Calculated properties

* SiH$_{3}$N(CH$_{3}$)$_{2}$ on a ScSi(010) surface terminated by both Sc and Si atoms (indexed with c < a < b): detailed balance with unit sticking on r²SCAN+rVV10//rev-vdW-DF2 (remark: the same calculation in rev-vdW-DF2 missed its lab check on binding energies; some starts fell apart, so it may be short-lived) log10 of the rate constant for desorption in s⁻¹ at 200 °C -0.7, log10 of the rate constant for desorption in s⁻¹ at 300 °C 2.6, log10 of the rate constant for desorption in s⁻¹ at 400 °C 5.0
* cyclo[CH$_{2}$CH$_{2}$CH$_{2}$CH$_{2}$CH$_{2}$CH$_{2}$CHCH]* on Rh(100): detailed balance with unit sticking on rev-vdW-DF2 (remark: this method missed its lab check on binding energies) log10 of the rate constant for desorption in s⁻¹ at 200 °C -2.1, log10 of the rate constant for desorption in s⁻¹ at 300 °C 1.4, log10 of the rate constant for desorption in s⁻¹ at 400 °C 3.8